Task: estimate the DFT (r2SCAN) result for Cu2Th3S7 (space group P63).
Answer: calculated band-gap energy 1.31 eV

Task: estimate the DFT (r2SCAN) result for orthorhombic Ag<sub>7</sub>Zn<sub>5</sub>Sn intermetallic (space group Imm2, no. 44).
Answer: calculated band-gap energy 0.00 eV

Q: What does r2SCAN+rVV10 give for trigonal radium cadmium phosphide (RaCd<sub>2</sub>P<sub>2</sub>) (space group P-3m1, no. 164)?
A: The calculated band-gap energy is 0.96 eV.

Q: What does hybrid DFT (HSE06) give for tetragonal I1 K5 O2 Pd1 (space group P4/mmm, no. 123)?
A: The calculated band-gap energy is 1.62 eV.

Q: What does DFT (r2SCAN) give for tetragonal strontium lanthanum scandium oxide (SrLaScO<sub>4</sub>) (space group I4mm, no. 107)?
A: The calculated band-gap energy is 3.77 eV.

Task: estimate the DFT (r2SCAN) result for rhombohedral Ca<sub>3</sub>MgZn<sub>8</sub> intermetallic (space group R3m, no. 160).
Answer: calculated band-gap energy 0.00 eV

Task: estimate the hybrid DFT (HSE06) result for monoclinic zirconium niobium oxide (ZrNbO<sub>4</sub>) (space group C2/m, no. 12).
Answer: calculated band-gap energy 1.11 eV

Task: estimate the hybrid DFT (HSE06) result for rhombohedral copper iron fluoride (CuFeF<sub>6</sub>) (space group R-3, no. 148).
Answer: calculated band-gap energy 3.06 eV

Q: What does DFT (r2SCAN) give for monoclinic C6 Cl3 Gd5 (space group C2/m, no. 12)?
A: The calculated band-gap energy is 0.00 eV.

Task: estimate the DFT (r2SCAN) result for orthorhombic yttrium nickel silicide (Y<sub>3</sub>Ni<sub>2</sub>Si<sub>3</sub>) (space group Cmcm, no. 63).
Answer: calculated band-gap energy 0.00 eV

Task: estimate the hybrid DFT (HSE06) result for trigonal rubidium sodium chromium bromide (Rb<sub>3</sub>NaCr<sub>2</sub>Br<sub>9</sub>) (space group P-3m1, no. 164).
Answer: calculated band-gap energy 0.41 eV

Task: estimate the hybrid DFT (HSE06) result for orthorhombic silver tantalum fluoride (AgTa<sub>2</sub>F<sub>11</sub>) (space group Ibam, no. 72).
Answer: calculated band-gap energy 4.72 eV

Task: estimate the hybrid DFT (HSE06) result for Sr2SnTeSe5 (space group Cmc21).
Answer: calculated band-gap energy 0.00 eV

Q: What does r2SCAN+U give for rhombohedral silver nickel fluoride (Ag<sub>7</sub>NiF<sub>12</sub>) (space group R-3, no. 148)?
A: The calculated band-gap energy is 0.00 eV.

Q: What does hybrid DFT (HSE06) give for triclinic sodium lanthanum mercury fluoride (Na<sub>2</sub>LaHgF<sub>8</sub>) (space group P-1, no. 2)?
A: The calculated band-gap energy is 2.11 eV.

Task: estimate the r2SCAN+rVV10 result for triclinic C<sub>17</sub>H<sub>15</sub>ClN<sub>2</sub>O<sub>5</sub> (space group P-1, no. 2).
Answer: calculated band-gap energy 1.93 eV

Q: What does hybrid DFT (HSE06) give for ThHf2N4 (space group Cmcm)?
A: The calculated band-gap energy is 0.44 eV.

Task: estimate the DFT (r2SCAN) result for monoclinic Sc<sub>2</sub>Pd<sub>2</sub>Ga intermetallic (space group C2/c, no. 15).
Answer: calculated band-gap energy 0.00 eV

Task: estimate the DFT (r2SCAN) result for hexagonal Ge1 Te2 Zr6 (space group P-62m, no. 189).
Answer: calculated band-gap energy 0.00 eV

Task: estimate the hybrid DFT (HSE06) result for monoclinic potassium plutonium sulfide (KPu<sub>4</sub>S<sub>8</sub>) (space group C2/m, no. 12).
Answer: calculated band-gap energy 0.23 eV

Q: What does hybrid DFT (HSE06) give for tetragonal Cl4 I2 Pd1 Rb2 (space group I4/mmm, no. 139)?
A: The calculated band-gap energy is 1.34 eV.

Task: estimate the r2SCAN+U result for orthorhombic iron indium oxide (FeInO<sub>3</sub>) (space group Pnma, no. 62).
Answer: calculated band-gap energy 2.12 eV

Task: estimate the hybrid DFT (HSE06) result for rhombohedral Li<sub>4</sub>CaBi<sub>2</sub> intermetallic (space group R-3m, no. 166).
Answer: calculated band-gap energy 1.01 eV

Q: What does hybrid DFT (HSE06) give for orthorhombic lithium copper ruthenium fluoride (Li<sub>2</sub>CuRuF<sub>8</sub>) (space group Cmmm, no. 65)?
A: The calculated band-gap energy is 2.79 eV.

Task: estimate the hybrid DFT (HSE06) result for tetragonal Cs2 Ge1 I4 (space group I4/mmm, no. 139).
Answer: calculated band-gap energy 1.35 eV

Q: What does hybrid DFT (HSE06) give for monoclinic rubidium sodium rhenium oxide (RbNaRe<sub>2</sub>O<sub>8</sub>) (space group C2/m, no. 12)?
A: The calculated band-gap energy is 5.82 eV.

Task: estimate the DFT (r2SCAN) result for hexagonal CaAu<sub>2</sub> intermetallic (space group P6/mmm, no. 191).
Answer: calculated band-gap energy 0.00 eV

Q: What does DFT (r2SCAN) give for cubic zinc cobalt selenide (ZnCo<sub>2</sub>Se<sub>4</sub>) (space group Fd-3m, no. 227)?
A: The calculated band-gap energy is 0.49 eV.

Q: What does DFT (r2SCAN) give for orthorhombic yttrium cobalt germanide (Y<sub>4</sub>Co<sub>3</sub>Ge<sub>8</sub>) (space group Pmm2, no. 25)?
A: The calculated band-gap energy is 0.00 eV.

Q: What does DFT (r2SCAN) give for Hf6VRh5 (space group Pmmn)?
A: The calculated band-gap energy is 0.00 eV.

Task: estimate the hybrid DFT (HSE06) result for orthorhombic FeSO<sub>4</sub>·2H<sub>2</sub>O (space group Pccn, no. 56).
Answer: calculated band-gap energy 4.27 eV

Q: What does DFT (r2SCAN) give for monoclinic calcium ruthenium oxide (Ca<sub>3</sub>Ru<sub>2</sub>O<sub>7</sub>) (space group P2/c, no. 13)?
A: The calculated band-gap energy is 0.00 eV.